With PBE, we obtain for ordered Mg₀.₄Zn₀.₆S (space group R3m) (-3% equibiaxial strain in (0001)) a conduction-band effective mass of 0.20 m0.

With rev-vdW-DF2, we obtain for CrMnP2S6 (space group C2) (+1.5% biaxial strain in the (001) plane, other dimensions held) an average nearest-neighbor distance of 2.164 Å, a shortest P–X distance (X in the first shell) of 2.081 Å and a distance from phosphorus to the furthest atom in its first coordination sphere of 2.198 Å.

With GW (G0W0 from PBEsol), we obtain for GaAlN2 (space group P3m1) (-1.5% biaxial strain in the (0001) plane) a computed VBM–CBM gap of 3.79 eV.

With PBE+D3(BJ), we obtain for ordered Al₂Se₁.₅Te₁.₅ (space group P2/m) (-0.75% equibiaxial strain in (001)) a density of states within about 0.2 eV of the Fermi energy of 0.181 states/eV per atom, a ΔE vs. the undeformed cell of 0.830 meV atom⁻¹ and a ⟨σ_∥⟩ (tension positive) of -0.775 GPa.